Simulation summary

Task: estimate the DFT (PBE) result for In$_{2}$AlAsSb$_{2}$ (Pm).
Answer: formation energy per atom -0.17 eV per atom

Q: What does DFT (r2SCAN) give for SnSi$_{3}$C$_{2}$Ge$_{2}$ (Pm) ((010) biaxial strain, ε$_{∥}$ = +1.6%, ε$_{⊥}$ = 0)?
A: The average DOS within approximately ±0.2 eV of the Fermi level is 0.039 states/eV per atom, the E$_{strain}$ is 7.670 meV per atom and the direction-averaged in-plane stress σ$_{ip}$ (positive for tension) is 4.570 GPa.

Task: estimate the AM05 result for Tl$_{3}$Br$_{2}$I (P$\bar{6}$m2).
Answer: average ε$_{∞}$ 5.476 and n$_{∞}$ (orientational average) 2.340

Measurements on PbS (Fm-3m) find a longitudinal speed of sound of 3450 m/s, or 3.45 km/s (300 K, ultrasonic pulse-echo), a transverse speed of sound of 1910 m/s (NaCl type) and a Debye temperature of 229 K (rock salt, 300 K).
Q: What does MACE-MPA-0 (machine-learned potential) give for galena (PbS)?
A: The polycrystalline P-wave velocity is 3.388 km s⁻¹, the polycrystalline shear wave velocity is 1.861 km s⁻¹ and the θ$_{D}$ from the mean sound velocity is 205.2 K.

Task: estimate the PBE+U result for Cs3FeNi2F9 (P63/mmc).
Answer: atomic volume 16.3 Å³ per atom

Task: estimate the GW (G0W0@PBE) result for B$_{2}$Nb$_{2}$SO$_{7}$ (Cm).
Answer: calculated band gap 2.21 eV

Task: estimate the PW91 result for RuCoSi2 (P4/mmm) (at 9 GPa).
Answer: atomic volume 11.4 Å³ per atom

Task: estimate the SCAN result for tantalum niobium nitride (Ta$_{3}$NbN$_{4}$) (Pmm2).
Answer: average DOS within approximately ±0.4 eV of the Fermi level 0.153 states/eV per atom